Simulation summary

Task: estimate the PBEsol result for tetragonal V₂FePd₅ (space group I4/mmm) (remark: without LO-TO splitting).
Answer: highest Γ-point phonon frequency 267 1/cm

Q: What does LDA give for tetragonal ZrNi₆Al (space group P4/mmm) (pressurized to 16 GPa)?
A: The density of states N(E) averaged over approximately E_F ± 0.2 eV is 0.650 states/eV per atom.

Q: What does r2SCAN give for monoclinic HfTa₂Nb₂ (space group C2/m) (in the unit cell of TiTa₂Nb₂)?
A: The density of states N(E) averaged over approximately E_F ± 0.2 eV is 1.343 states/eV per atom.

Task: estimate the r2SCAN result for orthorhombic MgNi₂As₂ (space group Fmmm).
Answer: cell volume per atom 15 A^3/atom

Q: What does BLYP give for MnVCo6Si4 (space group C2/m)?
A: The density of states N(E) averaged over approximately E_F ± 0.4 eV is 0.751 states/eV per atom, the spin polarization near the Fermi level is -1.34 % and the largest local magnetic moment (spin contribution) is 2.999 μ_B.

Q: What does PET-OMAD-S (machine-learned potential) give for tetragonal YRh₂Sn (space group I4/mmm) (+3% shear, axes [110] and [001])?
A: The softest optical mode frequency at q = 0 (negative if unstable) is 114.8 1/cm.

Q: What does MVS give for monoclinic Au₃Sn₆BiSb₂ (space group C2/m) ([001] axis strained by +1.5%, remaining dimensions unchanged)?
A: The density of states N(E) averaged over approximately E_F ± 0.4 eV is 0.415 states/eV per atom.

Task: estimate the PBEsol result for orthorhombic ZrVN₂ (space group Pmma).
Answer: density of states N(E) averaged over approximately E_F ± 0.2 eV 0.612 states/eV per atom, spin polarization near the Fermi level -1.42 %, Voigt–Reuss–Hill shear modulus 145.2 GPa, E_VRH 370.7 GPa, largest local magnetic moment (spin contribution) 0.332 μ_B and Hill-averaged Poisson ratio 0.277